DFT results

According to DFT (r2SCAN), S at the (21-31) twin boundary in hcp Ru (substituting for Ru 1.3 Å from the boundary plane, one solute atom per 0.93 nm²) (remark: this method missed its lab check) has a segregation energy from a substitutional site in bulk Ru (negative if bound) of -2.14 eV.